Within rMS-RPBEl, tetragonal Ge₄LuTiZr₄ [No. 83] is found to have a calculated bandgap of 0.00 eV.

Within GGA-PBEsol, LaAlS3 [R-3c] is found to have a ΔE_f of -1.62 eV atom⁻¹.

Within GGA-PBEsol, trigonal Cd₆STe₅ [No. 156] is found to have an imaginary part of the refractive index at 193 nm of 2.044.

Within optB88-vdW+SOC, hexagonal GaPdU [No. 189] is found to have a magnetic moment of 0.61 μB/atom.

monoclinic NbTe₂ (ε = +2.25% along [010], all other strain components zero) was studied in r²SCAN, where its density of states within about 0.2 eV of the Fermi energy equals 0.422 states/eV per atom, its total energy per atom referenced to zero strain equals 3.443 meV per atom and its axial stress under uniaxial loading (tensile positive) equals 1.876 GPa.

Within r²SCAN, LiBGeS4 [C2] is found to have a volume per atom of 21.2 Å^3/atom.

Within MS-B86bl, orthorhombic C₂V₂Zr [No. 71] is found to have a volume per atom of 12.3 Å^3/atom.

orthorhombic CaF₄H₂ [No. 70] was studied in r²SCAN, where its hole conductivity effective mass (directional harmonic mean) equals 4.815 m_0, its Voigt–Reuss–Hill shear modulus equals 25.47 GPa, its Young's modulus (Voigt–Reuss–Hill average) equals 67.31 GPa, its Poisson's ratio ν_H in the Hill approximation equals 0.321 and its polycrystalline longitudinal sound velocity equals 6.029 km s⁻¹.

Within DD-RSH-CAM, ZnMg5Se4Te2 [P3m1] is found to have a calculated bandgap of 2.29 eV.

tetragonal Bi₂Sc₂SeTe [No. 99] (+2% (100) biaxial strain, out-of-plane dimension fixed) was studied in r²SCAN, where its density of states within about 0.2 eV of the Fermi energy equals 0.127 states/eV per atom, its total energy per atom referenced to zero strain equals 7.340 meV per atom and its half-trace of the in-plane stress tensor (compression negative) equals 2.182 GPa.

Within vdW-DF3-opt1, tetragonal Bi₄La₅Sb [No. 87] is found to have a ΔE_f of -1.15 eV atom⁻¹.

Within BEEF-vdW, rhombohedral NiPd₄ [No. 166] (FM) is found to have a magnetic moment of 0.42 μB/atom.